low-density a-InGaZnO4 (ρ = 5.53 g/cm³), O atom (bonded to 2 In and 1 Ga at 1.81 to 2.17 Å), defect-free, quenched sample 6; HSE06 on r2SCAN geometries (remark: such values missed their lab check; a learned potential made the glass); ¹⁷O QCC (C_Q): 5.12 MHz